elementary step Mo(NH)I3* → MoI3* + NH* on the Mo/N termination of β-Mo2N(001) | harmonic transition-state theory on RPBE//rev-vdW-DF2 (remark: the program warned about an electronic state; only an estimate, as no saddle converged) | log10 kf(200 °C) in s⁻¹ -0.5 | log10 kf(300 °C) in s⁻¹ 1.9 | log10 kf(400 °C) in s⁻¹ 3.5
reaction Ti(N(CH3)2)Cl* → Ti(N(CH3)2)* + Cl* on Al-terminated γ-TiAl(110) | harmonic transition-state theory on RPBE//rev-vdW-DF2 (remark: may include the slab's own magnetism) | log10 kf(200 °C) in s⁻¹ 1.8 | log10 kf(300 °C) in s⁻¹ 3.6 | log10 kf(400 °C) in s⁻¹ 4.9 | log10 of the reverse rate coefficient in s⁻¹ per surface site at 300 °C, for unit coverages of the reacting species 12.6
the reaction CH2CH(CH2)O* → CH2CHCH2* + O* on Ir(111) | harmonic transition-state theory on r²SCAN+rVV10//rev-vdW-DF2 (remark: the same calculation in rev-vdW-DF2 missed its lab check on barriers) | log10 kf(200 °C) in s⁻¹ 1.7 | log10 kf(300 °C) in s⁻¹ 3.8 | log10 kf(400 °C) in s⁻¹ 5.2 | log10 of the reverse rate coefficient in s⁻¹ per surface site at 300 °C, for unit coverages of the reacting species -1.7
step in which adsorbed MoCl5 and adsorbed B react to give adsorbed MoCl4 and adsorbed BCl on Mo(110) | harmonic transition-state theory on rev-vdW-DF2 (remark: this method missed its lab check on barriers; a lower path, on which other bonds change too, may exist; only an estimate, as no saddle converged) | 200 °C forward rate constant per site at unit coverages, log10(k/s⁻¹) 6.0 | 300 °C forward rate constant per site at unit coverages, log10(k/s⁻¹) 7.3 | 400 °C forward rate constant per site at unit coverages, log10(k/s⁻¹) 8.2 | log10 of the reverse rate coefficient in s⁻¹ per surface site at 300 °C, for unit coverages of the reacting species 0.8